At the r²SCAN level, ζ-V4C3 (10-17) shows an E_vac − EF of 4.36 eV. At the r²SCAN level, ScMgIn (21-30) [P63/mmc] shows an E_vac − EF of 4.01 eV. Experimentally, NbSi2 (P6222) has a work function of 4.19 eV (298 K). At the r²SCAN level, C40 NbSi2 (10-10) shows an E_vac − EF of 3.95 eV. According to r²SCAN, Pr2MgIr2 (001) [Immm] has an E_vac − EF of 2.40 eV.